First-principles data

CHGNet 0.3.0 (machine-learned potential) gives HfCo2Si (P4/mmm) (-1% [110] uniaxial strain) (remark: doubtful: it relaxed to a cell whose proportions differ from the given one's by over 8%) an energy relative to the unstrained structure of 0.500 meV/atom and a uniaxial normal stress (compression negative) of -1.182 GPa.
PET-MAD-S 1.6 (machine-learned potential) predicts that SiO2 (Pna21) (-3% biaxial strain in the (001) plane) has an energy relative to the unstrained structure of 4.965 meV/atom and a ⟨σ_∥⟩ (tension positive) of -1.754 GPa.
PET-OMat-S (machine-learned potential) gives TaMoCo4Ni2 (Amm2) (+0.8% biaxial strain in the (010) plane) an energy relative to the unstrained structure of 1.968 meV/atom and a ⟨σ_∥⟩ (tension positive) of 3.296 GPa.
PET-OMat-S (machine-learned potential) predicts that Ni2Cu5 (C2/m) (-3% biaxial strain in the (001) plane, other dimensions held) has an energy relative to the unstrained structure of 26.16 meV/atom and a ⟨σ_∥⟩ (tension positive) of -13.39 GPa.
PET-OMat-S (machine-learned potential) predicts that wurtzite-stannite copper zinc silicon sulfide (-2.4% isotropic strain within the (001) plane) has an energy relative to the unstrained structure of 10.83 meV/atom and a ⟨σ_∥⟩ (tension positive) of -4.002 GPa.
GGA-PBE predicts that CdHgTe2 (P3m1) (+3.6% shear strain between [11-20] and [1-100]) has an energy relative to the unstrained structure of 1.619 meV/atom and a τ of 0.416 GPa.
PET-MAD-S 1.6 (machine-learned potential) gives LiBiPb2O6 (R3) (-0.5% isotropic strain within the (0001) plane) an energy relative to the unstrained structure of 0.419 meV/atom and a ⟨σ_∥⟩ (tension positive) of -0.954 GPa.
MACE-MPA-0 (machine-learned potential) gives AlSb (F-43m) (-0.5% uniaxial strain along [111]) an energy relative to the unstrained structure of 0.189 meV/atom and a uniaxial normal stress (compression negative) of -0.409 GPa.
GGA-PBEsol predicts that CdHgZnTe3 (Imm2) (+3% (001) biaxial strain, out-of-plane dimension fixed) has an energy relative to the unstrained structure of 15.42 meV/atom and a ⟨σ_∥⟩ (tension positive) of 2.497 GPa.
GGA-PBE gives sodium indate (R-3m) (+1.6% isotropic strain within the (0001) plane) an energy relative to the unstrained structure of 4.880 meV/atom and a ⟨σ_∥⟩ (tension positive) of 3.851 GPa.
MACE-MPA-0 (machine-learned potential) predicts that ordered Zn0.25Cd0.75O (P-43m) (+0.75% [001] uniaxial strain) has an energy relative to the unstrained structure of 0.080 meV/atom and a uniaxial normal stress (compression negative) of 0.222 GPa.
GFN1-xTB (tight binding) gives spinel MgGa2O4 (Fd-3m) (+3% biaxial strain in the (001) plane) an energy relative to the unstrained structure of 4.712 meV/atom and a ⟨σ_∥⟩ (tension positive) of 2.179 GPa.